When the neutral point defect $\mathrm{O_{i}}$ in Ge$_{2}$PbC$_{3}$ (P3m1) (24-atom cell, from the pure elements) is calculated with r2SCAN, the formation energy is -1.41 eV. When the neutral point defect $\mathrm{V_{Mo}}$ in TiMoSe$_{4}$ (P$\bar{6}$m2) (24-atom cell, from the pure elements) is calculated with optB88-vdW (remark: doubtful: it includes the strain energy of another functional's geometry), the formation energy is 4.83 eV. We ran optB88-vdW on the neutral point defect $\mathrm{Sn_{Pt}}$ in SnPtTe$_{4}$ (P2/m) (24-atom cell, from the pure elements) and found that its formation energy is 0.72 eV. When the neutral point defect $\mathrm{V_{Ge}}$ in tetragonal germanium dioxide (24-atom cell, O-rich) is calculated with PBEsol, the formation energy is 6.32 eV. When a neutral Si vacancy (next to 1 Ge and 3 Si) in GeSi2 (P3m1) (24-atom cell, Ge-rich) is calculated with MACE-MPA-0 (machine-learned potential), the formation energy is 2.57 eV. When the neutral point defect $\mathrm{Cd_{i}}$ in Cd$_{2}$Zn$_{3}$S$_{5}$ (Cm) (30-atom cell, from the pure elements) is calculated with PBEsol, the formation energy is 2.86 eV. We ran PET-OMat-S (machine-learned potential) on the neutral point defect $\mathrm{V_{Sc}}$ in ScIn$_{2}$GaO$_{6}$ (R3) (40-atom cell, from the pure elements) and found that its formation energy is 12.99 eV. When a neutral Ga vacancy in Li2RhGa (F-43m) (32-atom cell, from the pure elements) is calculated with SCAN (remark: doubtful: it includes the strain energy of another functional's geometry), the formation energy is 3.04 eV.